MgZn₅O₆ (C222), uniaxial [001] strain of -1.5%
functional: DFT-PBEsol
V/N: 11.8 A^3/atom

PbZnSeTe (Fmmm), at a pressure of 2 GPa
functional: DFT-PBEsol
V/N: 24.3 A^3/atom